| Crystal | Space group | Case | Method | Remark | Result |
|---|---|---|---|---|---|
| Ca6ZnGa | I4/mmm | - | r²SCAN | - | density of states within about 0.4 eV of the Fermi level 0.757 states/eV per atom |
| Fe3Al2B2 | Cmmm | (1 1 0) surface plane, t_film = 14.2 Å | HISS | doubtful: it includes the strain energy of another functional's geometry | surface energy 2.0 J/m² |
| Ir7Al | Fm-3m | - | HSE06 | - | density of states within about 0.4 eV of the Fermi level 0.546 states/eV per atom |
| Ca2AgIn8 | P4/mmm | neutral Ag vacancy, 44-atom cell | r²SCAN+D4 | - | density of states within about 0.4 eV of the Fermi level 0.415 states/eV per atom |
| Zr3GeS2Se6 | P1 | - | r²SCAN+D3(BJ) | doubtful: it includes the strain energy of another functional's geometry | energy of mixing from Zr2SSe3 and Ge2SSe3 in the P-1 structure 63.02 meV/atom |
| NbMo3Se7Te | P1 | Sc on the Mo site (next to 5 Se and 1 Te), substitution level 1/6 | rev-vdW-DF2 | doubtful: it includes the strain energy of another functional's geometry | substitution energy -0.7 eV |
| Cd3HgSe2Te2 | Pm | Cl on the Se site (next to 3 Cd and 1 Hg), substitution level 1/8 | r²SCAN | - | substitution energy -0.1 eV |
| NbIr2Cu | - | film with its surfaces parallel to the (100) planes, approximately 8 Å in thickness, {110}-oriented in the parent tetragonal frame, zinc in place of the outermost copper | GGA-PBEsol | - | mean distance to the nearest neighbour 2.641 Å; height between the outermost atoms 6.454 Å; distance from a replaced site to the nearest atom of the rest of the film 2.703 Å |
| AgCd2AlS4 | I-42m | (1 0 0) surface plane, t_film = 5.7 Å | GGA-PBEsol | - | ionization energy 6.2 eV |
| Mn2ZnO6 | P-31m | neutral Mn vacancy, 27 atoms per supercell, pure elements as reference | MS-PBEl | doubtful: it includes the strain energy of another functional's geometry | formation energy 9.6 eV |
| WRu2Ga | P4/mmm | (110) surface, 8.4 Å film | optB88-vdW | doubtful: it includes the strain energy of another functional's geometry | surface energy 2.2 J/m² |
| H2V2O5 | C2/m | (1 0 0) surface plane, t_film = 11.9 Å | GAM | - | magnetic moment 0.2 μB per atom |
| Hg5SSeTe3 | Cm | Bi on the Te site (site 3 of 3), substitution level 1/9 | PET-OMat-S (machine-learned potential) | - | substitution energy 1.1 eV |
| Ba3RaTe4 | Pm-3m | - | r²SCAN | - | electron effective mass 0.39 electron masses |
| SnGe7 | Imm2 | neutral antisite Ge on the Sn sublattice, Ge-rich environment, 32 atoms per supercell | LDA | doubtful: it includes the strain energy of another functional's geometry | formation energy 0.4 eV |
| Zn2SeTe | Pmm2 | neutral Se vacancy (site 2 of 2), 24 atoms per supercell, pure elements as reference | MACE-MPA-0 (machine-learned potential) | - | formation energy 3.4 eV |